[RPBE] Mn at the Σ5 (001) twist grain boundary in fcc Cu, 1.56 solute atoms per nm² (remark: the same calculation in r2SCAN missed its lab check): most negative segregation energy among the sites, from the most stable site in bulk Cu (negative = attractive) = -0.15 eV